Simulation summary

We ran r²SCAN+rVV10 on the reaction AlCl3(g) → AlCl2* + Cl* (dissociative adsorption; AlCl2 goes to the Ga atom and Cl to the N atom) at two bonded surface atoms (bare Ga and bare N) on adsorbate-free GaN(101̄0) (1.32 nm² surface cell) and found that its d(Al–Ga) at the TS (bond formed) is 2.43 Å, its d(Cl–N) at the TS (bond formed) is 2.00 Å, its R(Al-Cl) in the transition-state geometry, bond broken is 2.99 Å and its lower bound on the TS imaginary frequency is 255 cm^-1.